DFT results

When one helium atom introduced into the amorphous WSi<sub>2</sub> structure (mean over cells, at the highest saddle of the easiest endless path) is calculated with r2SCAN meta-GGA (remark: a learned potential made the glass), the minimum He–host separation is 1.85 Å and the N<sub>c</sub> of He is 2.3.